DFT results

formula	space group	case	functional	remark	computed smallest valence-to-conduction band gap at the same k-point [eV]	observed
rhombohedral CdPSe3	R-3	biaxial ε∥ = -1%, (0001) plane	HSE06@PBE	-	2.425	-
trigonal Li2SrSiO4	P3121	external pressure of 15 GPa	HSE06@PBE	-	7.267	-
hexagonal GeSb4Te7	P-3m1	-2.4% biaxial strain in the (0001) plane	LDA (VWN)	-	0.208	-
Sc3AlO6	R3	-	GW (G0W0@PBE)	-	6.777	-
trigonal Mg2Zn2S3Se	P3m1	-	GGA-PBEsol	-	1.949	-
zinc-blende AlP	-	-	GGA-PBEsol	-	3.006	smallest direct gap 3.62 eV
TiS2	I-42d	at 0.5 GPa	GGA-PBEsol	-	1.693	-
K2MgH4	I4/mmm	+3.6% biaxial strain in the (001) plane	GW (G0W0@PBE)	-	6.129	-
monoclinic Mo4Te7S	Cm	biaxial ε∥ = +1.5%, (001) plane	GLLB-SC	-	1.069	-
trigonal HfSnS2Se2	P3m1	biaxial ε∥ = +3%, (0001) plane	HSE06@PBE	-	2.044	-
trigonal In3GaTeSe3	P3m1	under uniaxial strain of -1% in the [11-20] direction	PBE+D3(BJ)	-	0.333	-
orthorhombic H2TeO4	P212121	biaxial ε∥ = -0.75%, (001) plane	PBE0@PBE	-	4.333	-
In2SeS	-	nanosheet, under an in-plane biaxial strain of +3%	r²SCAN	-	1.774	-
orthorhombic CdZnF4	Cmmm	-3% strain along the [100] axis, no transverse cell relaxation	HSE06@PBE	-	5.370	-
trigonal CdBeSeTe	P3m1	-	r²SCAN	-	1.661	-
tetragonal LaCuOSe	P4/nmm	-	r2SCANh	-	2.673	band gap 2.82 eV (tetragonal, direct)
monoclinic ZrTiSn2S8	C2/m	-	HSE03	-	0.810	-
MoSe2	-	nanosheet	HSE06@PBE	-	1.914	-
GeBiSb3Te7	P3m1	+1% biaxial strain in the (0001) plane	PBE0@PBE	doubtful: the step to a band edge, which was taken from another method's bands, may not hold here	0.736	-
monoclinic Al3BAs4	Cm	-	HSE06@PBE	-	0.941	-
rhombohedral HfSi2N4	R3m	-	HSE06@PBE	-	3.543	-
α-Ga2O3	R-3c	-1.5% biaxial strain in the (11-20) plane	HSE06@PBE	-	4.284	unstrained Ga2O3 (corundum, R-3c): smallest direct gap 5.32 eV
tetragonal Ag2PbSnSe4	I-4	+3.38% shear, axes [110] and [001]	HSE06@PBE	-	1.688	-
Zn7S5Se2	I-4m2	-	GGA-PBEsol	-	1.716	-
33R-SiC	-	-	HSE06	-	4.132	SiC (cubic, F-43m): smallest direct gap 6.0 eV (300 K)
rhombohedral Li2NbSbO6	R3	at the lattice parameters of Li2NbBiO6	HSE06@PBE	-	4.520	-
cubic NaPb2O6I	Fm-3m	-	GGA-PBE	-	2.632	-
LuAlO3	C2/m	-	HSE06@PBE	-	6.045	-
rhombohedral InP	R-3m	-	PBE0	-	2.019	InP (F-43m): band gap 1.35 eV (300 K)
KGaSnO4	P63	-	LDA	-	2.262	-
monoclinic Sn2Ge2SSe3	Pm	-	PBEsol0	-	1.940	-
trigonal SnZrS4	P-3m1	-	HSE06	-	2.449	-